{"formula": "In2SnBr6", "sg": "R3", "xc": "hybrid DFT (HSE06)", "calculated smallest valence-to-conduction band separation at the same k-point [eV]": 3.22}
{"formula": "Ca3Si2P4", "sg": "P21/c", "case": "Si on P's site", "xc": "r2SCAN, against HSE06's band edges", "donor transition level below the conduction band minimum [eV]": 1.51, "acceptor ionisation energy (EA − EV) [eV]": 0.58, "deepest defect level measured from the nearest band edge [eV]": 0.58}